Computed values

Crystal  Space group  System  Method  Result
cubic WIrGa  F4̄3m, #216  -  DFT (PBE)  net magnetic moment 0.00 μB/atom
tetragonal LiMg₅Mn₂Se₈  I4̄m2, #119  -  r2SCAN meta-GGA  volume 25.6 Å³/atom
tetragonal Mn₃CN  I4mm, #107  -  r2SCAN meta-GGA  density 6.17 g/cm³; energy above competing phases 55 meV/atom; cohesive energy 4.69 eV/atom; states at Fermi level 0.24 per eV per atom
tetragonal ZrCuSiP  P4/nmm, #129  compare: mixture  PBEsol against the same mixture  energy in PBEsol above the mixture of its competing phases -41 meV per atom